DFT results

Q: What does PBEsol give for a (001)-oriented V2TiO5 surface [Cmcm] (9.7 Å thick layer)?
A: The density of states within about 0.2 eV of the Fermi energy is 0.712 states/eV per atom and the spin polarisation near the Fermi level is 99.37 %.

Task: estimate the LDA result for CsRbCdSnTe4 [I222] (remark: doubtful: it includes the strain energy of another functional's geometry).
Answer: mixing energy relative to Rb2CdSnTe4 and Cs2CdSnTe4 in the I-42m structure 3.957 meV/atom

Task: estimate the MVS result for YCu2As2 [P-3m1].
Answer: density of states within about 0.4 eV of the Fermi energy 0.452 states/eV per atom

Q: What does PBEsol give for YRhH6 [R-3m]?
A: The lattice parameter a is 4.388 angstrom and the c-axis lattice parameter is 11.35 angstrom.

Task: estimate the PBEsol result for a (110) slab of Al2SbBi (approximately 9 Å thick, with As on the outermost Bi sites).
Answer: EA 4.2 eV

Q: What does r2SCAN give for the (110) surface of MoFe2Pt3 [P4/mmm] (7.6 Å film)?
A: The calculated energy band gap is 0.0 eV.

Task: estimate the r2SCAN result for a neutral Li interstitial defect (Li_{i}) in Na2PdO3 [C2/m] (36-atom supercell).
Answer: net spin magnetization integrated over the cell 1 μB and largest on-site spin moment 0.568 μB

Q: What does HISS give for a (001) slab of ZrGa2Al3 (~12 Å thick, indexed on the ordered crystal's axes)?
A: The calculated energy band gap is 0.0 eV.

Q: What does r2SCAN give for a (001)-oriented RhAu8 surface [I4/mmm] (8.1 Å thick layer)?
A: The surface formation energy is 1.2 J/m².

Task: estimate the HSE12 result for a (100)-oriented InAlAsSb surface [Pmn2_1] (10.8 Å thick layer) (remark: doubtful: it includes the strain energy of another functional's geometry).
Answer: surface formation energy 0.5 J/m²

Q: What does PBEsol give for an isolated sheet of SnPtS2Se2 (remark: doubtful)?
A: The EA is 4.5 eV.

Q: What does MACE-MPA-0 (machine-learned potential) give for CsTl2NbTe4 [I-42m]?
A: The volume per atom is 42 Å³ per atom.